Task: estimate the M06-SX result for hcp indium (P6_3/mmc).
Answer: density of states within about 0.2 eV of the Fermi level 0.359 states/eV per atom and mean Fermi velocity 16.80 10⁵ m/s

Q: What does HSE06 give for Sr2Pd3AgBi4 (P-4m2)?
A: The density of states within about 0.2 eV of the Fermi level is 0.367 states/eV per atom.

Task: estimate the PBEsol result for Cu3AsSe4 (Pm) (on the lattice of Cu3AsS4).
Answer: density of states within about 0.2 eV of the Fermi level 0.527 states/eV per atom

Task: estimate the TM result for MgAg5 (C2/m).
Answer: density of states within about 0.2 eV of the Fermi level 0.272 states/eV per atom

Q: What does r²SCAN give for TiTaMo2O6 (R3) (remark: doubtful: a missing or small moment may come from starting with too little spin, or none)?
A: The density of states within about 0.2 eV of the Fermi level is 0.719 states/eV per atom.

Task: estimate the PBEsol result for ordered In1.5Ga0.5S2Te (Cm) (remark: doubtful: the average over energy may be far from the value at the Fermi level itself, and can even change the other way).
Answer: density of states within about 0.2 eV of the Fermi level 0.084 states/eV per atom

Task: estimate the HSE12 result for ordered Zr0.75Ti0.25As (P3m1) (at 2.5 GPa).
Answer: density of states within about 0.2 eV of the Fermi level 0.247 states/eV per atom

Q: What does LDA give for PtCoCu6 (P4/mmm) (+2.4% biaxial strain in the (001) plane)?
A: The density of states within about 0.2 eV of the Fermi level is 0.770 states/eV per atom, the spin polarisation near the Fermi level is -57.31 % and the largest spin moment on one atom is 1.302 μB.

Q: What does BEEF-vdW give for VFeNi2 (P4/mmm) (-0.5% biaxial strain in the (001) plane) (remark: doubtful)?
A: The density of states within about 0.2 eV of the Fermi level is 0.827 states/eV per atom, the mean Fermi velocity is 1.954 10⁵ m/s, the spin polarisation near the Fermi level is -91.63 %, the largest spin moment on one atom is 1.866 μB, the energy relative to the unstrained cell is 0.460 meV/atom and the mean in-plane stress, positive in tension is -1.303 GPa.

Task: estimate the PBEsol result for YPtPO (P4/nmm).
Answer: density of states within about 0.2 eV of the Fermi level 0.370 states/eV per atom

Q: What does optB88-vdW give for Zr2PdSi2 (Immm) (+2% uniaxial strain along [010])?
A: The density of states within about 0.2 eV of the Fermi level is 0.673 states/eV per atom.

Q: What does SCAN+rVV10 give for ZrNb2C2 (Immm)?
A: The density of states within about 0.2 eV of the Fermi level is 0.297 states/eV per atom.

Task: estimate the HSE06 result for VPd6In (P4/mmm) (at 2.5 GPa).
Answer: density of states within about 0.2 eV of the Fermi level 0.298 states/eV per atom, spin polarisation near the Fermi level 44.59 % and largest spin moment on one atom 1.415 μB

Task: estimate the TM result for ordered SrAuAs0.5Sb0.5 (P3m1) (on the lattice of Ca2Au2AsSb).
Answer: density of states within about 0.2 eV of the Fermi level 0.047 states/eV per atom

Task: estimate the MGGAC result for NbPt2SSe5 (P3m1).
Answer: density of states within about 0.2 eV of the Fermi level 0.278 states/eV per atom

Q: What does LDA+SOC give for ZrPd3 (Pm-3m) (on the lattice of YPd3)?
A: The density of states within about 0.2 eV of the Fermi level is 0.592 states/eV per atom and the mean Fermi velocity is 1.975 10⁵ m/s.

Q: What does r2SCAN+rVV10 give for PtTiGeSi (P4mm)?
A: The density of states within about 0.2 eV of the Fermi level is 0.652 states/eV per atom and the mean Fermi velocity is 4.398 10⁵ m/s.

Q: What does r2SCAN+D4 give for CsNaHgBi (R3m)?
A: The density of states within about 0.2 eV of the Fermi level is 0.961 states/eV per atom and the mean Fermi velocity is 2.156 10⁵ m/s.

Q: What does r2SCAN+SOC give for HfMoSi (P-62m)?
A: The density of states within about 0.2 eV of the Fermi level is 0.948 states/eV per atom.

Task: estimate the optPBE-vdW result for YPdSn2 (P4/nmm).
Answer: density of states within about 0.2 eV of the Fermi level 0.525 states/eV per atom

Q: What does SCAN+rVV10 give for SnMoS4 (Cm)?
A: The density of states within about 0.2 eV of the Fermi level is 0.294 states/eV per atom.

Q: What does r²SCAN give for ordered LaIr2Ge0.5Si1.5 (P-4m2) (remark: doubtful)?
A: The density of states within about 0.2 eV of the Fermi level is 0.536 states/eV per atom.

Q: What does mTASK give for cobalt diselenide (CoSe2) (C2/m) (at 6 GPa)?
A: The density of states within about 0.2 eV of the Fermi level is 0.246 states/eV per atom.

Q: What does LAK give for ScPt2Hg (P4/mmm)?
A: The density of states within about 0.2 eV of the Fermi level is 0.443 states/eV per atom and the mean Fermi velocity is 5.873 10⁵ m/s.